{"compound": "Ga2AlAs3", "space_group": "Imm2", "system": "-2% biaxial strain in the (001) plane", "method": "DFT (LDA)", "energy relative to the unstrained structure [meV atom⁻¹]": 6.961, "average of the two in-plane principal stresses (tension taken as positive) [GPa]": -2.564}
{"compound": "intermetallic MnCuCd₂", "space_group": "P4/mmm, tetragonal", "system": "-1.2% biaxial strain in the (001) plane", "method": "MACE-MPA-0 (machine-learned potential)", "energy relative to the unstrained structure [meV atom⁻¹]": 0.798, "average of the two in-plane principal stresses (tension taken as positive) [GPa]": -0.595}
{"compound": "ordered Ge₀.₂₅Si₀.₇₅", "space_group": "Fmm2, orthorhombic", "system": "-1% uniaxial strain along [001]", "method": "SevenNet-l3i5 (machine-learned potential)", "energy relative to the unstrained structure [meV atom⁻¹]": 0.524, "uniaxial stress (tension positive) [GPa]": -0.749}
{"compound": "cubic cadmium selenide", "space_group": "F4̄3m, cubic", "system": "-1.5% uniaxial strain along [001]", "method": "DFT-PBE", "energy relative to the unstrained structure [meV atom⁻¹]": 0.559, "uniaxial stress (tension positive) [GPa]": -0.353}
{"compound": "chromium iron oxide (CrFeO₃)", "space_group": "R3c, rhombohedral", "system": "+1% biaxial strain in the (0001) plane", "method": "rigid-ion Morse (force field)", "energy relative to the unstrained structure [meV atom⁻¹]": 2.391, "average of the two in-plane principal stresses (tension taken as positive) [GPa]": 3.938}
{"compound": "tungsten cobalt germanide (WCoGe)", "space_group": "P6̄2m, hexagonal", "system": "-3% biaxial strain in the (10-10) plane, other dimensions held", "method": "DFT-PBEsol", "remark": "doubtful", "energy relative to the unstrained structure [meV atom⁻¹]": 44.20}
{"compound": "ScTaO4", "space_group": "Pc", "system": "-2% biaxial strain in the (010) plane", "method": "DFT-r2SCAN", "energy relative to the unstrained structure [meV atom⁻¹]": 7.698, "average of the two in-plane principal stresses (tension taken as positive) [GPa]": -5.315}
{"compound": "lanthanum aluminum silicide (LaAlSi)", "space_group": "I4₁md, tetragonal", "system": "+2% biaxial strain in the (001) plane, other dimensions held", "method": "DFT-PBE", "energy relative to the unstrained structure [meV atom⁻¹]": 9.104, "average of the two in-plane principal stresses (tension taken as positive) [GPa]": 3.100}
{"compound": "In6As5N", "space_group": "P31m", "system": "+2.4% biaxial strain in the (0001) plane", "method": "DFT-r2SCAN", "energy relative to the unstrained structure [meV atom⁻¹]": 11.49, "average of the two in-plane principal stresses (tension taken as positive) [GPa]": 2.989}
{"compound": "gamma-silicon nitride", "space_group": "Fd3̄m, cubic", "system": "+1% biaxial strain in the (001) plane, other dimensions held", "method": "GFN1-xTB (tight binding)", "energy relative to the unstrained structure [meV atom⁻¹]": 3.285, "average of the two in-plane principal stresses (tension taken as positive) [GPa]": 5.698}
{"compound": "silver copper aluminum oxide (AgCu₂Al₃O₆)", "space_group": "C2/m, monoclinic", "system": "-0.5% biaxial strain in the (001) plane", "method": "PET-OMAD-S (machine-learned potential)", "energy relative to the unstrained structure [meV atom⁻¹]": 0.310, "average of the two in-plane principal stresses (tension taken as positive) [GPa]": -0.974}
{"compound": "Hf1 S2 Se2 Sn1", "space_group": "P3m1, trigonal", "system": "-1.5% biaxial strain in the (0001) plane", "method": "PET-OMat-S+D3(BJ) (machine-learned potential)", "energy relative to the unstrained structure [meV atom⁻¹]": 5.348, "average of the two in-plane principal stresses (tension taken as positive) [GPa]": -2.383}
{"compound": "wurtzite indium antimonide", "space_group": "P6₃mc, hexagonal", "system": "+3.6% uniaxial strain along [11-20]", "method": "revPBE", "energy relative to the unstrained structure [meV atom⁻¹]": 6.663, "uniaxial stress (tension positive) [GPa]": 1.615}
{"compound": "rubidium copper selenide (Rb₅CuSe₃)", "space_group": "P6̄2m, hexagonal", "system": "+1% biaxial strain in the (11-20) plane", "method": "DFT-r2SCAN", "energy relative to the unstrained structure [meV atom⁻¹]": 0.423, "average of the two in-plane principal stresses (tension taken as positive) [GPa]": 0.167}
{"compound": "Hf2ZrNbN4", "space_group": "Cmmm", "system": "-4.5% uniaxial strain along [001]", "method": "PET-OMAD-S (machine-learned potential)", "energy relative to the unstrained structure [meV atom⁻¹]": 22.76, "uniaxial stress (tension positive) [GPa]": -14.44}
{"compound": "NbW3Se8", "space_group": "Imm2", "system": "+3% shear strain between [001] and [010]", "method": "PBE+D3(BJ)", "energy relative to the unstrained structure [meV atom⁻¹]": 1.157, "τ [GPa]": 0.589}